an extra Au atom in organosilicate glass (SiCOH) with one methyl group to each Si, charge +1, Fermi level at mid-gap, mean over cells' lowest sites / HSE06 on r2SCAN geometries (remark: not checked against measurements; the glass is a bond-switching model) / solution energy (atomic Au reference) 0.33 eV
an extra Au atom in amorphous TiB2, relaxed from the largest voids, mean over sites / r²SCAN (remark: not checked against measurements; a learned potential made the glass; the glass settled further at some sites) / insertion energy relative to bulk Au 0.99 eV
an extra La atom in amorphous Al3O3N, charge +3, Fermi level at mid-gap, mean over cells' lowest sites / PBEsol on r2SCAN geometries (remark: not checked against measurements; a learned potential made the glass) / insertion energy relative to bulk La -2.28 eV / solution energy (atomic La reference) -7.02 eV
single Pd atom inserted into an amorphous SiN:H network with 20 at.% H, +2 charge state, Fermi level at the middle of the gap, averaged over supercells using the most stable site in each / PBEsol on r2SCAN geometries (remark: not checked against measurements; the glass is a bond-switching model; the guest binds to a flaw of the glass in some cells) / insertion energy relative to bulk Pd 3.17 eV / solution energy (atomic Pd reference) -1.27 eV
ZrC (space group Fm3̄m), Ni_Zr, Δμi ≤ 0 and vacancy E_f ≥ 0 as the only bounds on the rich limits, no limits from other compounds / optB86b-vdW on r2SCAN geometries (remark: not checked against measurements) / heat of solution of bulk nickel at the Zr-rich limit 5.19 eV / heat of solution of bulk nickel at the C-rich limit 4.01 eV
interstitial Mn in a-SiCN:H with 39 at.% H, total cell charge 0, mean over cells of the lowest-energy site / DD-PBE0 on r2SCAN geometries (remark: not checked against measurements; the glass is a bond-switching model; the glass settled further in some cells) / solution energy (atomic Mn reference) -1.63 eV
TiAlN₂ (space group I4₁/amd), Crᵢ, ordered alloy / optB86b-vdW on r2SCAN geometries (remark: not checked against measurements) / heat of solution of Cr from bulk chromium 8.05 eV
Mo₃Si (space group Pm3̄n), Al_Si, Δμi ≤ 0 and vacancy E_f ≥ 0 as the only bounds on the rich limits, no limits from other compounds / optB86b-vdW on r2SCAN geometries (remark: not checked against measurements) / heat of solution of bulk aluminum at the Mo-rich limit -0.98 eV / heat of solution of bulk aluminum at the Si-rich limit 0.25 eV
excess Na atom in non-crystalline Ru₅₀Zr₅₀, seeded in the largest open-volume sites and relaxed, site-averaged / PBEsol on r2SCAN geometries (remark: not checked against measurements; a learned potential made the glass) / insertion energy relative to bulk Na 1.97 eV / solution energy at the transition state of the lowest-barrier hop (bulk Na reference) 3.43 eV
excess Rh atom in non-crystalline Ge₂As₃Se₅, -1 charge state, Fermi level at the middle of the gap, averaged over supercells using the most stable site in each / HSE06 on r2SCAN geometries (remark: not checked against measurements; a learned potential made the glass; the guest binds to a flaw of the glass in some cells; the glass settled further in some cells) / solution energy (atomic Rh reference) -4.83 eV
extra Rh atom in densified amorphous SiO₂, +3 charge state, Fermi level at the middle of the gap, averaged over supercells using the most stable site in each / DD-PBE0 on r2SCAN geometries (remark: not checked against measurements; the glass is a bond-switching model) / solution energy (atomic Rh reference) 3.91 eV
NbN (space group P6̄m2), Ti_Nb, Δμi ≤ 0 and vacancy E_f ≥ 0 as the only bounds on the rich limits, no limits from other compounds / optB86b-vdW on r2SCAN geometries (remark: not checked against measurements) / heat of solution of bulk titanium at the Nb-rich limit -0.63 eV / heat of solution of bulk titanium at the N-rich limit -3.30 eV